Computed values

With r2SCAN meta-GGA, we obtain for tetragonal Zr3Ga2 (100) in P4/mbm, No. 127 (7.3 Å thick film) a density of states within about 0.2 eV of the Fermi energy of 1.314 states/eV per atom.

With GGA-PBEsol, we obtain for tetragonal ZrS (001) in P4/nmm, No. 129 (5.4 Å thick film) (remark: doubtful: it includes the strain energy of another functional's geometry) a surface energy per unit area of 0.48 J/m^2.